Simulation summary

Formula & Space group & Functional & ρ(300 K) [μΩ cm] \\
\hline
TiNiCuAl & F$\bar{4}$3m & r²SCAN & 32.9 \\
YScSn & P4/nmm & r²SCAN & 57.7 \\
Y$_2$HfGa$_5$ & I4mm & PBEsol & 47.0 \\
Sc$_3$GaO & Pm$\bar{3}$m & r²SCAN & 32.1 \\